DFT results

- triclinic LiYI4 (P-1, #2): r²SCAN+D3(BJ) formation energy -1.80 eV/atom
- cubic RhCo7 (Fm-3m, #225): DFT-PBEsol formation energy 0.05 eV/atom
- monoclinic W3Se5Te (Cm, #8): GFN1-xTB (tight binding) (remark: doubtful: it relaxed to a cell whose proportions differ from the given one's by over 8%) volume 18.9 Å³/atom
- cubic MgTiIrGa (F-43m, #216): r²SCAN0 theoretical band gap 2.44 eV
- tetragonal Pt3HgIn2 (P4/mmm, #123), +1.5% equibiaxial strain in (001): BEEF-vdW (remark: doubtful: it relaxed to a cell whose proportions differ from the given one's by over 8%) volume 18.7 Å³/atom
- monoclinic C4H4N8 (P21/c, #14), pressurized to 2 GPa: PBEsol+D3(BJ) mean electron effective mass 1.47 m_e
- monoclinic InSb3S2Te4 (Pm, #6), -2% equibiaxial strain in (001): rev-vdW-DF2 (remark: doubtful: the gap is so narrow that the bands may be crossed or inverted) theoretical smallest direct gap 0.697 eV
- ZrSiC2 (P3m1), +1.5% biaxial strain in the (0001) plane, other dimensions held: MACE-MPA-0 (machine-learned potential) energy relative to the unstrained cell 5.645 meV/atom, mean in-plane stress, positive in tension 4.371 GPa